one NH3 molecule on free-standing monolayer h-BN with a ten-atom hole (two fused rings) whose 8 rim atoms each carry one H (the relaxed defect's two sides differ, and one is called the upper, in its physisorption well on the upper side) was studied in HSE06-D3(BJ) on r²SCAN+rVV10 geometries, where its calculated gap between the filled and empty levels at Γ (in a periodic sheet of 94 atoms) equals 5.50 eV.